First-principles data

Task: estimate the DFT (r2SCAN) result for Mg2SrSb2 in P-3m1 (+2% biaxial strain in the (0001) plane, other dimensions held).
Answer: calculated lowest direct bandgap 1.826 eV